Simulation summary

Y<sub>3</sub>ZrAs<sub>4</sub> (space group Cmmm, no. 65) by HSE06 hybrid DFT -> formation energy -1.68 eV/atom
C<sub>16</sub>H<sub>24</sub>F<sub>4</sub>CuN<sub>2</sub> (space group C2, no. 5) by rVV10 -> bulk modulus K 16 GPa
IrAg<sub>2</sub>Cu<sub>2</sub>Al<sub>5</sub> (space group Cm, no. 8) by HSE06 hybrid DFT -> cell volume per atom 15.7 Å^3/atom
ordered MnGa<sub>0.25</sub>Al<sub>0.75</sub> (space group Pmmm, no. 47), ferromagnetic (010) sheets with alternating magnetization by DFT (PBEsol) -> cell volume per atom 12.9 Å^3/atom
Ru3Pt (space group Imm2) by HSE03 -> calculated band gap E<sub>g</sub> 0.00 eV
Nb<sub>3</sub>Ta<sub>2</sub>Mo<sub>2</sub> (space group R-3m, no. 166) by PET-OMAD-S (machine-learned potential) -> minimum optical phonon frequency ω<sub>min</sub> at the Γ point (imaginary modes negative) 102.7 cm-1
ZrV<sub>2</sub>C<sub>2</sub> (space group Immm, no. 71) by WC -> formation energy -0.73 eV/atom
CH3N3O2S (space group P-1) by HSE06+BSE -> binding energy E<sub>b</sub> of the lowest-energy direct exciton 3.953 eV, excitation energy of the lowest-lying bright excitonic state 4.321 eV
Li<sub>2</sub>BaCrO<sub>4</sub> (space group I-42m, no. 121), up-down-up-down spin configuration by DFT (PBEsol) -> ⟨d<sub>NN</sub>⟩ 1.955 angstrom
Hf<sub>2</sub>Si<sub>3</sub>C<sub>5</sub> (space group I-4m2, no. 119) by SCAN -> average DOS within approximately ±0.2 eV of the Fermi level 0.049 states/eV per atom
C<sub>4</sub>H<sub>6</sub> (space group C2/m, no. 12), under biaxial strain of -2.25% in the (001) plane, other dimensions fixed by rVV10 -> calculated band gap E<sub>g</sub> 4.48 eV
W<sub>3</sub>S<sub>5</sub>Se (space group P3m1, no. 156) by PET-OMat-S (machine-learned potential) (remark: doubtful: it includes the strain energy of another functional's geometry) -> formation energy -0.76 eV/atom
Sr<sub>3</sub>PbCu<sub>2</sub>O<sub>6</sub> (space group P-1, no. 2), P-1-ordered, unlike-pair fraction 44% by DFT (PBEsol) -> formation energy -1.85 eV/atom
PtAlIn (space group P4/nmm, no. 129), +1.5% [100] uniaxial strain by r²SCAN-L -> average DOS within approximately ±0.2 eV of the Fermi level 0.392 states/eV per atom, E(ε) − E(0) 1.109 meV atom⁻¹, σ (uniaxial, tension positive) 1.396 GPa
Ba<sub>2</sub>Hf<sub>13</sub>O<sub>22</sub> (space group Cmce, no. 64), lattice parameters set to Ba<sub>2</sub>Ti<sub>13</sub>O<sub>22</sub> values by r²SCAN+rVV10 -> calculated band gap E<sub>g</sub> 0.00 eV
HfTe (space group P6<sub>3</sub>/mmc, no. 194) by PET-OMat-S (machine-learned potential) -> cell volume per atom 23.4 Å^3/atom
In<sub>3</sub>Se<sub>4</sub> (space group R-3m, no. 166), at a pressure of 2 GPa by r²SCAN+D3(BJ) -> calculated band gap E<sub>g</sub> 0.00 eV [observed: In3Se4 (phase not stated): optical gap = 0.55 eV (approximate, self-doped n-type)]
CdGa<sub>4</sub>P<sub>4</sub>S (space group R3m, no. 160), (10-10)-plane biaxial strain: +0.75% by BEEF-vdW -> calculated direct band gap 1.383 eV
Ta<sub>4</sub>VCo<sub>5</sub> (space group P4/mmm, no. 123) by MACE-MPA-0 (machine-learned potential) -> minimum optical phonon frequency ω<sub>min</sub> at the Γ point (imaginary modes negative) 40.13 cm-1
Ag<sub>7</sub>Mg (space group Fmmm, no. 69) by DFT-LDA -> cell volume per atom 16.1 Å^3/atom
Ta<sub>2</sub>NbSbO<sub>10</sub> (space group Pm, no. 6), (010)-plane biaxial strain: +1.5% by DFT (PBEsol) -> E(ε) − E(0) 3.078 meV atom⁻¹, mean in-plane stress σ<sub>∥</sub> (positive = tensile) 2.331 GPa
MgCu<sub>2</sub>WN<sub>4</sub> (space group I-42m, no. 121) by PET-MAD-S 1.6 (machine-learned potential) -> G<sub>Hill</sub> 44.01 GPa, modulus of elasticity (Hill average) 119.9 GPa, C11 203.5 GPa, C12 131.2 GPa, C13 126.7 GPa, C33 151.9 GPa
Sr<sub>4</sub>Al<sub>5</sub>Sn (space group Amm2, no. 38) by rMS-RPBEl (remark: doubtful: it includes the strain energy of another functional's geometry) -> formation energy -0.28 eV/atom
TaAlRu (space group Pmma, no. 51) by PET-OMAD-S (machine-learned potential) -> minimum optical phonon frequency ω<sub>min</sub> at the Γ point (imaginary modes negative) 73.67 cm-1